Calculated properties

Pd_5 cluster on the clean Ta-terminated θ-TaN(0001) surface, minimum-energy surface-parallel geometry by PBEsol => minimum Pd-Pd interatomic distance in the cluster 2.88 Å, closest contact with a surface Ta atom 2.57 Å, Q_Bader of the cluster -3.30 e, ms of the cluster (Hirshfeld, net) 0.0 μB, cluster–support adhesion energy, E_adh (gas-phase cluster fixed in the adsorbed geometry as reference, positive for binding) 23.40 eV